Calculated properties

Formula  Case  Method  Remark  Result
non-crystalline Ta2O5 with 4.7 OH groups per square nanometre and Ru(EtCp) grafted onto O by reaction of 1,1′-diethylruthenocene with a surface O-H group (EtCpH eliminated)  reaction Ru(EtCp)* + H2 → RuH* + EtCpH, 1.27 nm² periodic slab model  r2SCAN+rVV10  a structure isn't fully relaxed; one patch of a glass that a learned potential made; other bonds change too; the slab has a lower form  product-state length of the newly formed Ru–H bond 1.55 Å
(2×2)-O_hcp/Ru(0001) at θ_O = 0.25  Si atom (in ISi; bonded to I, and to O and Ru of the surface) of reacted SiI4 (split into ISi (on O and Ru) and 3 × I (on Ru)), 0.99 nm⁻² coverage  RPBE ΔSCF on r2SCAN+rVV10 geometries  not checked against measurements; other products may be lower  shift in Si 2p3/2 core ionisation energy (binding energy plus adsorbate-free surface work function) relative to silicon attached to 4 I in SiI4 gas -3.27 eV
near-interface O vacancy in GeO2/Ge(001)  0.6 Å into the amorphous GeO2 from interface 1, total charge 0, reaction: Ge-Ge + HF → Ge-F + H-Ge  r2SCAN  one path at one site in one model; the bonds that change differ from those named; may include a change elsewhere in the stack; not checked against measurements  ΔE_IS vs. neutral site + HF(g) -0.43 eV; ΔE_TS vs. neutral site + HF(g) 0.51 eV
gas-phase ligand-exchange reaction GeH4 + AlCl3 → GeH3Cl + AlHCl2  -  ωB97X-D3(BJ)  -  molar reaction entropy Δ_rS at T = 298 K and p = 1 bar 21.9 J/(mol K); ΔZPE of reaction 0.1 kJ/mol
amorphous In-Ga-Zn oxide (In:Ga:Zn = 1:1:2)  O atom (bonded to 2 In and 1 Ga at 1.88 to 2.07 Å), defect-free, quenched sample 3  r2SCAN  such values missed their lab check; a learned potential made the glass  oxygen-17 quadrupolar coupling C_Q 4.21 MHz; EFG asymmetry parameter η 0.49
(H2)_i in amorphous In–Ga–Zn–O (In:Ga:Zn = 2:2:1)  -  DD-PBE0  a learned potential made the glass; not checked against measurements  scatter (one standard deviation) among sites beside voids of the barrier for the easiest single jump of H2 to another position in charge state 0 0.26 eV; spread (1σ) over sites adjacent to voids in the lowest elementary-step barrier for H2 cleavage into one cation-bound H and a hydroxyl at charge 0 0.30 eV
TiN(111) with a full layer of O in place of the next N layer, with adsorbed NH3  adsorbed as the whole molecule, 1.08 per square nanometre  rev-vdW-DF2  an idealized termination  minimum N-Ti distance between adsorbate N and surface Ti 2.23 Å
bare monoclinic HfO2(-111)  C atom (in C2H6N; bonded to 3 H and N; C-N 1.45 Å) of reacted SiMe2(NMe2)2 (split into C4H12NSi (on Hf and O) and C2H6N (on Hf)), coverage 0.76 per nm²  r2SCAN ΔSCF on r2SCAN+rVV10 geometries  not checked against measurements; other products may be lower  C 1s binding energy shift relative to C bonded to 3 H and one N in gas-phase SiMe2(NMe2)2 -0.57 eV; initial-state C 1s binding-energy shift vs. C bound to 3 H and N in gas-phase bis(dimethylamino)dimethylsilane 0.85 eV; final-state screening contribution to the C 1s core-level shift vs C bound to 3 H and one N in gaseous bis(dimethylamino)dimethylsilane -1.42 eV
amorphous In-Ga-Zn oxide (In:Ga:Zn = 4:2:3)  32 In atoms, defect-free, quenched sample 6  r2SCAN  not checked against measurements; a learned potential made the glass  average initial-state chemical shift in In 1s binding energy for the 3 sites that are 4-fold coordinated by oxygen, referenced to the mean over all indium sites 0.23 eV; average initial-state chemical shift in In 1s binding energy for the 19 sites that are 5-fold coordinated by oxygen, referenced to the mean over all indium sites 0.02 eV; average initial-state chemical shift in In 1s binding energy for the 10 sites that are 6-fold coordinated by oxygen, referenced to the mean over all indium sites -0.11 eV
I_Se defect in a free-standing 2H-WSe2 monolayer  -  dielectric-dependent range-separated hybrid r2SCAN  -  most stable charge state for E_F at midgap 1 e; largest stable q (signed) 1 e; most negative stable charge state -1 e
Rh(111) (clean surface)  ordered monolayer of the thiol C8H18S (R-SH → RS* + ½ H2, R = octyl), 4.6 × 10¹⁴ molecules/cm², 2 per cell  optB88-vdW on rev-vdW-DF2 geometries  this kind of calculation missed its lab check; such changes were mostly too negative; noisy by about 0.05 eV  ΔΦ -1.69 eV
surface reaction Si3H8* + F* → SiH3SiH2SiH2* + HF* on the Si-terminated TaSi2(10-12) surface  -  harmonic transition-state theory on rev-vdW-DF2  this method missed its lab check on barriers; a lower path, on which other bonds change too, may exist; only an estimate, as no saddle converged  200 °C forward rate constant per site at unit coverages, log10(k/s⁻¹) -5.2; 300 °C forward rate constant per site at unit coverages, log10(k/s⁻¹) -1.9; 400 °C forward rate constant per site at unit coverages, log10(k/s⁻¹) 0.4; log10 of the reverse rate constant in s⁻¹ at 300 °C, per site at unit coverages 0.8
otherwise H-passivated (110) surface of Ge  band of the bend of GeH bonded to three Ge (4 modes per cell) at the reacting site after the step SiH2Cl2(g) → SiHCl2* + H* (at two bonded surface atoms (bare Ge and bare Ge)), slab model with a cell area of 1.4 nm²  r2SCAN+rVV10  not checked against measurements; this method's intensities are noisy on Si and Ge, and weak ones by twofold or more; the product may have lower forms  infrared intensity per cell for polarization perpendicular to the surface 2.8 km/mol
an isolated pair of neutral Au and Tl atoms  lowest electronic state found, relative to the separate atoms  scalar-relativistic ωB97M-V  not checked against measurements  interatomic potential at 1 Å 391.9 eV; interatomic potential at 1.1 Å 252.7 eV
a-Ga-Zn-O (cation ratio Ga:Zn = 5:1)  Ga atom (bonded to 4 O at 1.84 to 1.91 Å), quenched structure 2, no defects  HSE06 on r2SCAN geometries  such values missed their lab check; a learned potential made the glass  gallium-71 quadrupolar coupling C_Q 35.9 MHz
intrinsic stacking fault lying in the (111) plane of random substitutional fcc Cu0.5Pt0.5  local composition same as the bulk alloy (unsegregated)  RPBE on r2SCAN geometries  the same calculation in r2SCAN missed its lab check  SFE 124 mJ/m²
wurtzite GaN  substitutional Cu on the Ga site, M_tot = 2 μ_B at q = 0, M_tot = 1 μ_B at q = -1  r2SCAN + one-dimensional multiphonon theory with HSE06 coupling  the carrier changes its orbital on the way; from an extrapolated curve; other routes probably dominate; such values missed their lab check badly, and real capture can be far faster  electron capture cross-section σ_n at 300 K via direct multiphonon emission, defect charge q = 0 before capture 6.7e-22 cm²; direct MPE hole capture cross section at 300 K (initial charge -1) 1.1e-15 cm²
SiO2-on-silicon system with (110) substrate orientation  O atom (bonded to 2 Si at 1.62 to 1.64 Å with an angle of 127°; 2.3 Å from the defect's centre; 2.3 Å into the amorphous SiO2 from the interface) at an O vacancy (charge 0; 0.6 Å into the amorphous SiO2 from the interface) in a stack  PBEsol ΔSCF on HSE06 geometries  atoms' shifts narrowly missed their lab check; one small model of the interface  ΔBE (O 1s, same atom, with defect minus without) -0.20 eV; O 1s chemical shift due to initial-state effects, relative to the same atom in the defect-free system 0.16 eV; final-state term of ΔE_B(O 1s) relative to the same atom in the defect-free model -0.36 eV
the Σ21 (111) twist grain boundary in fluorite CoSi2  -  LAK + Landauer transport  the same calculation in r2SCAN missed its lab check on pure metals' clean boundaries  area-specific resistance 1.96 fΩ m²; electron reflection coefficient R (mean) 61.7 %; Landauer conductance per unit cross-sectional area 0.3139 ×10¹⁵ S/m²
amorphous In-Ga-Zn oxide (In:Ga:Zn = 2:3:1)  Zn atom (bonded to 4 O at 1.84 to 2.00 Å), defect-free, quenched sample 2  HSE06 on r2SCAN geometries  such values missed their lab check; a learned potential made the glass  ⁶⁷Zn quadrupolar coupling constant C_Q -25.0 MHz
reaction Al(CH3CH(CH2)CH3)3* → Al(CH3CH(CH2)CH3)2* + CH3CH(CH2)CH3* on Al-terminated RuAl(100)  -  optB88-vdW//rev-vdW-DF2  the same calculation in rev-vdW-DF2 missed its lab check  activation energy from the adsorbed reactant 0.49 eV; E_TS − E(gas-phase reactant) -1.16 eV
oxygen atom at a regular site near the amorphous SiO2/amorphous InGaZnO4 interface, structural model 2  0.5 Å into the amorphous InGaZnO4 from interface 1, total charge +1, reaction: O-H → H on another O, sought towards the channel's middle  HISS + transition-state theory with a kT/h prefactor  one path at one site in one model; an end point may not be fully relaxed; may include a change elsewhere in the stack; the path dips below its start; not checked against measurements  log10 of the ZPE-corrected forward rate constant in s⁻¹ at 125 °C 6.9; log10 of the ZPE-corrected forward rate constant in s⁻¹ at 400 °C 9.6
an isolated pair of neutral V and Nb atoms  lowest electronic state found, head-on collision, by centre-of-mass energy  scalar-relativistic r2SCAN  not checked against measurements; r2SCAN's free V atom has a configuration that isn't the lowest in CCSD(T)  minimum internuclear distance at a collision energy of 1 eV 1.549 Å; minimum internuclear distance at a collision energy of 3 eV 1.496 Å; minimum internuclear distance at a collision energy of 10 eV 1.376 Å; minimum internuclear distance at a collision energy of 30 eV 1.215 Å; minimum internuclear distance at a collision energy of 100 eV 0.999 Å
an extra Zn atom in organosilicate glass (SiCOH) with one methyl group to each Si  charge +1, mean over cells' lowest sites  r2SCAN  the glass is a bond-switching model  electrons lost by Zn according to Bader charge analysis 0.77 e; net spin moment 1 μ_B
gaseous AlMe(vinyl)  name: methyl(vinyl)aluminium  ωB97M-V//ωB97X-D3(BJ)  -  cation relaxation energy (E_relaxed − E_neutral geometry) -0.89 eV; energy change of the anion on relaxation from the neutral geometry -0.35 eV
the gas-phase reaction Pb(OEt)4 → Pb(OH)(OEt)3 + C2H4  -  PBE0-D3(BJ)  not checked against measurements  ΔH_298K for the reaction 72.1 kJ/mol; ΔS of reaction at T = 298 K and p = 1 bar 169 J/(mol K)
low-density a-InGaZnO4 (ρ = 5.24 g/cm³)  96 O atoms, quenched structure 2, no defects  r2SCAN  such values missed their lab check; a learned potential made the glass  mean absolute ¹⁷O quadrupolar coupling constant C_Q over all sites 3.85 MHz; mean absolute value of C_Q (e²qQ/h) for ¹⁷O at the 55 sites bound to 3 metal centres 4.68 MHz; mean absolute value of C_Q (e²qQ/h) for ¹⁷O at the 41 sites bound to 4 metal centres 2.74 MHz
perovskite-type SrTiO3 in which barium replaces 3 of the strontium atoms in 4 formula units  lowest arrangement found, (001) film clamped to the lattice of SrVO3, space group P4mm, pseudocubic axes a ≤ b, single domain at 0 K and fixed strain  PBEsol  the same calculation in r2SCAN+rVV10 missed its lab check; functionals give different forms of the perovskite cell; for one orientation of the dopants; the cell is polar, so this may be a frozen ferroelectric's response; omits the quantum motion that keeps real SrTiO3 non-polar  effective dielectric constant perpendicular to the film plane over a ±1 MV/cm field range 19.4; out-of-plane polarization change ΔP_⊥ under a field of 1 MV/cm applied in the stiffer sense 1.62 μC/cm²; volumetric energy storage density (ESD) at 1 MV/cm across the film thickness in the stiffer bias polarity 0.82 J/cm³
gaseous IrF6  name: iridium hexafluoride  binary-encounter-Bethe (BEB) theory on Hartree-Fock orbitals with an ωB97M-V threshold  not checked against measurements; its ionization threshold is unsure; Hartree-Fock's electronic state may differ from DFT's  ionization rate constant K_iz for Maxwellian electrons at T_e = 2 eV 1.9e-17 m³/s; ionization rate constant K_iz for Maxwellian electrons at T_e = 3 eV 3e-16 m³/s; ionization rate constant K_iz for Maxwellian electrons at T_e = 5 eV 3.6e-15 m³/s; ionization rate constant K_iz for Maxwellian electrons at T_e = 10 eV 3.2e-14 m³/s
the first intermediate in the aqueous cleavage of the Si-O bond of Si(CH2SiH3)(OH)2-OSiH3 (a cluster model of a low-k film or a silane's monolayer) by HF with H3O⁺  3 further explicit waters, etchant at 1 mol/L, its parts already together, associative path; at this point: adduct  B3LYP-D4/C-PCM  -  Si–O distance to the leaving group 1.650 Å; length of the new Si-F bond 1.693 Å; ∠(new bond, bond to LG) 94 °
the reaction SiHN(CH3)2* → N(CH3)2* + SiH* on W(110)  -  rev-vdW-DF2  this method missed its lab check  activation energy from the adsorbed reactant 0.32 eV
MoSi2  (2 1 -1) surface, C11b structure, unreconstructed, vicinal to (110), second lowest-energy edge termination in PBEsol at midway chemical potentials, whose least coordinated atom is Si with 5 neighbours, with 1 more Si atom per period than the crystal and its terraces would have  LDA on rescaled PBEsol geometries  not checked against measurements  surface formation energy (chemical potentials midway between the pure elements' limits) 2.81 J m-2